Computed values

formula  symmetry  system  theory  remark  result
Ga3AlP4  No. 8  (010)-plane biaxial strain: -1%  r2SCAN  -  directional harmonic mean hole mass ⟨1/m_h*⟩⁻¹ 0.274 m_e; ΔE vs. the undeformed cell 2.655 meV atom⁻¹; mean biaxial stress (tension positive) -2.009 GPa
PtZnO2  No. 129  -  rev-vdW-DF2  doubtful  directional harmonic mean hole mass ⟨1/m_h*⟩⁻¹ 3.761 m_e
BaSrZr2O6  No. 225  -  LDA  doubtful  directional harmonic mean hole mass ⟨1/m_h*⟩⁻¹ 1.198 m_e
Y2AlN3  No. 12  -  r2SCAN+SOC  -  directional harmonic mean hole mass ⟨1/m_h*⟩⁻¹ 0.370 m_e